DFT results

Within DFT-HSE06, substitutional Zn in diamond cubic Si (charge 0, spin 1, about C3v symmetry, nucleus: Si with 4 Si at 2.34 to 2.36 Å, 3.81 Å from the atom with the most spin, mean of 3 alike) (remark: the ground state is unsure; sensitive to the k-mesh; the isotropic part lacks core polarization) is found to have a weakest principal silicon-29 hyperfine coupling of -0.72 MHz, a ²⁹Si hyperfine parameter A_2 (principal values ordered by magnitude) of -0.87 MHz and a ²⁹Si A-tensor eigenvalue of greatest magnitude of -4.51 MHz.